DFT results

Q: What does N12 give for Sb-site S (S_Sb) in Th3P4-type Sb4Th3 (sublattice concentration 1/16) (remark: doubtful)?
A: The energy of substitution is -1.01 eV.

Task: estimate the DFT (r2SCAN) result for Br6CoCs2Sc (P-3m1).
Answer: a-axis length 7.717 Å and c-axis lattice parameter 6.204 Å

Q: What does DFT (r2SCAN) give for a neutral N-site vacancy (V_N) (site 1 of 3) in C3N5Ti8 (P-1) (periodic cell with 32 atoms)?
A: The density of states within about 0.4 eV of the Fermi energy is 0.333 states/eV per atom.

Q: What does DFT (r2SCAN) give for the AlHfNiPd(11-20) surface (P-6m2) (4.1 Å slab)?
A: The workfunction is 4.41 eV.

Task: estimate the rMS-RPBEl result for the CrNaSe2(11-20) surface (R3m) (3.7 Å slab).
Answer: magnetization M 0.75 μB/atom

Q: What does DFT (r2SCAN) give for the Bi2HgSn2(100) surface (P4/mbm) (12.9 Å slab)?
A: The mean nearest-neighbour (NN) spacing is 3.159 Å, the extent of the slab's atomic coordinates along the surface normal is 11.36 Å and the shortest interatomic distance is 3.094 Å.

Q: What does DFT (r2SCAN) give for the Cu2Ni2Ru(10-11) surface (R-3m) (8.8 Å slab)?
A: The density of states within about 0.2 eV of the Fermi energy is 1.100 states/eV per atom.

Q: What does PET-OMAD-S (machine-learned potential) give for Ag substituting for Hg in Cd3HgTe4 (Amm2) (1 in 4)?
A: The energy of substitution is 0.47 eV.

Q: What does HSE12s give for AuCuInSn3 (P3m1)?
A: The density of states within about 0.4 eV of the Fermi energy is 0.333 states/eV per atom.

Q: What does BEEF-vdW give for B4Mn3 (C2/m)?
A: The magnetization M is 0.84 μB/atom.

Q: What does DFT (r2SCAN) give for C7Ta6V (R-3m)?
A: The a-axis length is 3.135 Å and the c-axis lattice parameter is 53.40 Å.

Task: estimate the hybrid DFT (HSE06) result for a neutral H-site vacancy (V_H) in Br2CoH4O2 (C2/m) (periodic cell with 27 atoms) (remark: doubtful).
Answer: computed maximum gap around the Fermi energy 2.082 eV

Task: estimate the PBEsol+DMFT result for RuFe2Al3 (P4/mmm).
Answer: largest lasting magnetic moment of any d shell in the paramagnetic regime 0.688 μB, maximum instantaneous local moment of a d shell 1.783 μB and quasiparticle mass renormalization 1.774

Task: estimate the DFT (r2SCAN) result for Al-site Pb (Pb_Al) in AlCu2S3 (Cc) (sublattice concentration 1/6).
Answer: a-axis length 6.505 Å, cell parameter along the b axis 11.25 Å, c-axis lattice parameter 6.456 Å, average of the 4 shortest interatomic distances from the doping site 2.572 Å and ΔV/V (per-atom volumes) 2.404 %

Task: estimate the DFT (LDA) result for CsHg (P-1).
Answer: density of states within about 0.4 eV of the Fermi energy 0.683 states/eV per atom

Q: What does hybrid DFT (HSE06) give for the (11-20) surface of KBaSb (P63/mmc) (8.9 Å film)?
A: The VBM depth below vacuum is 3.01 eV.

Q: What does r²SCAN+SOC give for the Al4Ir2LaPd(10-10) surface (R-3m) (6.1 Å slab)?
A: The density of states within about 0.2 eV of the Fermi energy is 0.554 states/eV per atom.

Task: estimate the optB86b-vdW result for GeNTi2 (P63/mmc).
Answer: density of states within about 0.4 eV of the Fermi energy 0.555 states/eV per atom

Q: What does DFT (PBEsol) give for the Hf2RhZn(110) surface (P4/mmm) (4.6 Å slab) (remark: doubtful)?
A: The density of states within about 0.2 eV of the Fermi energy is 1.344 states/eV per atom.

Q: What does DFT (PBEsol) give for a neutral Zn antisite on the Sc site (Zn_Sc) in GeScZn2 (P4/mmm) (periodic cell with 32 atoms)?
A: The density of states within about 0.4 eV of the Fermi energy is 0.332 states/eV per atom.

Task: estimate the v2-sregTM result for a neutral In-site vacancy (V_In) in Ag2GeIn2O6 (C2/m) (periodic cell with 33 atoms) (remark: doubtful: the moment doesn't fit the electron count, so bands are partly filled on this k-mesh).
Answer: total magnetization of the cell 1.185 μB and maximum local spin moment 0.195 μB

Q: What does HSEsol give for the Ni3Rh(100) surface (I4/mmm) (5.3 Å slab) (remark: doubtful: the cells may be in different spin or electronic states, so their differences needn't come from the stated change)?
A: The density of states within about 0.2 eV of the Fermi energy is 0.224 states/eV per atom, the degree of spin polarisation around E_F is -4.67 % and the maximum local spin moment is 1.101 μB.

Q: What does AM05 give for Ni substituting for Zn (4-fold site) in CaZn3Al (I4mm) (1 in 15)?
A: The density of states within about 0.4 eV of the Fermi energy is 0.443 states/eV per atom.

Q: What does DFT (r2SCAN) give for Cs2F4O2Te (C2/m)?
A: The m_e* is 0.85 m0.